Calculated properties

According to r2SCAN with spin–orbit coupling + Boltzmann transport with a constant mean free path, ZrCu5 (F-43m) (r2SCAN structure) (remark: the same calculation in r2SCAN missed its lab check; the mean Hall coefficient's sign depends on the scattering that is assumed) has an ordinary low-field Hall coefficient R_H at 295 K (negative for electrons) of 0.504 ×10⁻¹⁰ m³/C.
According to r2SCAN, an In atom (neighbours O at 2.11, 2.11, 2.13, 2.14 and 2.14 Å; nearest metal Ga at 2.98 Å; 2.37 Å from the defect) at an O vacancy (charge +1; the missing O was bonded to 3 In and 1 Zn; nearest metals In at 2.1 Å, In at 2.3 Å, In at 2.4 Å, Zn at 2.4 Å and Zn at 3.0 Å) in amorphous InGaZnO4 (remark: not checked against measurements; a learned potential made the glass; it may ionize in a larger cell; this method's Ga and In couplings were 30 to 70% too small in two measured radicals; the isotropic part lacks core polarization; this form is never the stable one in HSE06) has an isotropic hyperfine parameter a for In-115 of 280 MHz, a principal value of A(¹¹⁵In) with the smallest magnitude of 270 MHz, a principal hyperfine parameter A_ii of ¹¹⁵In (second largest in magnitude) of 270 MHz and a strongest principal hyperfine coupling to the indium-115 nucleus of 299 MHz.
According to one-shot HSE06 on r2SCAN+rVV10 orbitals and geometries, an isolated slab with 6 metal-atom layers built from bulk P42/nmc ZrO₂ in the (110) orientation (planes indexed in a 3.6 × 3.6 × 5.2 Å lattice, (2×1) surface mesh, bare surfaces, constrained to retain its symmetry) (remark: not checked against measurements; keeps its phase only while its symmetry is held; the k-mesh can miss a band edge) has a VBM depth below the mean vacuum level of the two faces of 8.74 eV, an average electron affinity (EA) of the top and bottom surfaces of 3.56 eV and a theoretical electronic band gap (counting any surface states) of 5.2 eV.
At the RPBE//r2SCAN+rVV10 level, α-cristobalite SiO2(101) with 4.9 single silanols per nm², after adsorbing 2.5 HCl per nm² (1.63 nm² cell) shows a change in vacuum level on surface modification, aligned to the potential in the slab interior of 0.76 eV.
According to HSE06, a threefold-coordinated C atom (Si_3≡C•) near the interface of SiO₂ on polar 4H-SiC faces (0.8 Å into the 4H-SiC from interface 2, the C face, (000-1), of 4H-SiC against SiO2, total charge 0, reaction: C-H + H2O → C-OH + H2) (remark: one path at one site in one model; an end point may not be fully relaxed; the path dips below its end; not checked against measurements) has a ΔE_rxn of 2.33 eV.
According to harmonic transition-state theory on rev-vdW-DF2, breakdown of Al(CH₃)₂Br already adsorbed on molybdenum (111) into Al(CH₃)Br* and CH₃* (remark: this method missed its lab check on barriers) has a base-10 logarithm of the forward reaction rate constant in s⁻¹ at 200 °C of 7.4, a base-10 logarithm of the forward reaction rate constant in s⁻¹ at 300 °C of 8.3, a base-10 logarithm of the forward reaction rate constant in s⁻¹ at 400 °C of 8.9, a log10 k_b (s⁻¹ per site, unit coverages) at 300 °C of 8.5 and a log10 of the reaction probability per incident gas molecule at 300 °C of 0.0.
At the r2SCAN+rVV10 level, Ruddlesden-Popper Sr3Ti2O7 with 2 Ca for Sr in 2 formula units (lowest arrangement found, stress-free, space group Cc) (remark: not checked against measurements) shows a fraction of O character at the top of the valence band of 0.96 and a fractional contribution of titanium to the conduction band edge of 0.95.
At the HSE06 level, O-vacancy defect in an a-Ga-Zn-O film composition of Ga:Zn = 1:2 (atomic) (Fermi level at the conduction band edge, relative to ½O₂) (remark: a learned potential made the glass; not checked against measurements) shows a sample-to-sample standard deviation of the lowest-energy-site formation energy, charge state +2 of 0.29 eV and a sample-to-sample standard deviation of the lowest-energy-site formation energy, charge state 0 of 0.10 eV.
At the DD-PBE0 level, nitrogen incorporated in place of oxygen in an amorphous oxide of In, Ga and Zn in the atomic ratio 5:1:3 (remark: a learned potential made the glass; not checked against measurements, and a related check on crystals missed; a single hole may be bound too weakly) shows a standard deviation of the ε(+1/0) transition level across defect sites of 0.37 eV, a standard deviation of the ε(0/-1) transition level across defect sites of 0.49 eV, a width (standard deviation) of the distribution over sites of VBM-referenced (+1/0) transition levels of 0.33 eV and a width (standard deviation) of the distribution over sites of VBM-referenced (0/-1) transition levels of 0.49 eV.
According to HSE06, near-interfacial V_O defect with one S atom added, a-SiO₂ on a-InGaZnO₄ (d_int = 0.8 Å (in a-InGaZnO₄, from interface #1)) (remark: one site in one model; this method missed its lab check) has an isotropic S-33 hyperfine coupling constant of the atom with the largest spin density, charge state +1 of 44.2 MHz.
At the r2SCAN on r2SCAN+rVV10 geometries level, intact adsorbed HfCl4 on AlN(0001), with three F for every four top Al atoms (coverage 1.00 per nm²) (remark: the slab has an unscreened polarization field; a bond of the surface opens) shows an adsorbate-induced VL shift vs. the surface before adsorption of 0.69 eV.
At the RPBE//rev-vdW-DF2 level, the elementary step SiI₂N(C(CH₃)(NCH₃))(CH₃)* → SiI₂* + Me-amd* on the silicon-terminated (111) surface of CoSi₂ (Me-amd: N,N'-dimethylacetamidinate) shows a forward barrier E_a,fwd, referenced to the adsorbed reactant of 0.72 eV.
At the binary-encounter-Bethe (BEB) theory on Hartree-Fock orbitals with an ωB97M-V threshold level, gaseous SH(NEt2) (name: (diethylamido)hydridosulfur) (remark: not checked against measurements) shows a total electron-impact ionization cross section at 10 eV of 0.240 Å², a total electron-impact ionization cross section at 12 eV of 0.862 Å², a total electron-impact ionization cross section at 15 eV of 2.31 Å², a total electron-impact ionization cross section at 20 eV of 5.88 Å², a total electron-impact ionization cross section at 30 eV of 11.2 Å² and a total electron-impact ionization cross section at 50 eV of 15.7 Å².
According to rev-vdW-DF2, Hdmap adsorbed on Ni(111) (Hdmap: 1-dimethylamino-2-propanol) (remark: this method missed its lab check) has an adsorbate binding energy (negative = attractive) of -1.10 eV and a formation energy ΔE_f with respect to gaseous CH₄, H₂O, NH₃ and H₂ of 3.41 eV.
According to scalar-relativistic PBE0, a free pair of neutral hydrogen and neon atoms (lowest electronic state found, relative to the separated-atom limit) (remark: not checked against measurements) has a pair interaction energy at an interatomic distance of 0.6 Å of 13.91 eV, a pair interaction energy at an interatomic distance of 0.7 Å of 8.681 eV, a pair interaction energy at an interatomic distance of 0.8 Å of 6.039 eV, a pair interaction energy at an interatomic distance of 0.9 Å of 4.479 eV, a pair interaction energy at an interatomic distance of 1 Å of 3.387 eV and a pair interaction energy at an interatomic distance of 1.1 Å of 2.555 eV.
At the r2SCAN+rVV10 level, Fe-doped wurtzite AlN with Fe on 16.7% of cation sites (0 GPa, Al₄₀Fe₈N₄₈ quasirandom supercell, single configuration) (remark: not checked against measurements; an electronic state is unsure) shows a cell length a of 3.126 Å and a unit-cell edge c of 5.007 Å.